First-principles data

NbW₆Mo in P4/mmm, No. 123, substitutional Sc on the Nb site, 1-in-4 replacement; DFT-PBEsol; ΔE_sub: 0.6 eV